Calculated properties

compound & case & theory & quadrupole coupling eQVzz/h of ⁷³Ge [MHz] & field-gradient asymmetry η & net spin on the atom (in its Voronoi cell) [electrons] \\
\hline
tetragonal GeO$_{2}$ & fluorine incorporated on the oxygen sublattice next to a vacancy on the germanium sublattice, charge -2, spin 1/2, about Cs symmetry, nucleus: Ge with 6 O at 1.75 to 1.98 Å, 4.32 Å from the atom with the most spin & HSE06 & 25.2 & 0.73 & -0.001 \\